According to PBEsol, LiAgO2 (C2/m) has a heat of formation of -0.85 eV atom⁻¹. At the HSE06 level, Cd5SSe4 (I-4) shows a heat of formation of -0.77 eV atom⁻¹. According to r2SCAN+D3(BJ), BaIr2BAs (I4mm) has an average volume per atom of 19.1 A^3/atom. At the rVV10 level, Y3TaSe7 (Cmcm) (remark: doubtful: it includes the strain energy of another functional's geometry) shows a heat of formation of -1.35 eV atom⁻¹. According to HSE06, BaPdZn2 (R-3m) (+1.2% biaxial strain in the (0001) plane) has a lowest q = 0 optical phonon frequency ν_opt (minus sign if imaginary) of 47.74 cm⁻¹. According to PET-MAD-S 1.6 (machine-learned potential), Ti4GaIn (P-6m2) has an arithmetic mean of the Voigt and Reuss shear moduli of 52.09 GPa, an isotropic Young's modulus in the Voigt–Reuss–Hill (VRH) scheme of 135.0 GPa, an elastic stiffness coefficient c11 of 188.9 GPa, an elastic stiffness coefficient c12 of 98.90 GPa, an elastic stiffness coefficient c13 of 52.32 GPa and an elastic stiffness coefficient c33 of 208.6 GPa. According to HSE12, K4Au4SeS3 (Pm) (remark: doubtful: it includes the strain energy of another functional's geometry) has a mixing energy relative to KAuS and KAuSe in the Pnma structure of -0.042 meV per atom. At the SCAN0 level, lithium metatitanate (Cmmm) shows a theoretical bandgap energy of 4.82 eV.